Computed values

A Zn(Ni)[0] center in tetragonal NiZnAs (space group P4/nmm) (24-atom cell) was studied in DFT-r2SCAN, where its density of states within about 0.4 eV of the Fermi energy equals 0.351 states/eV per atom.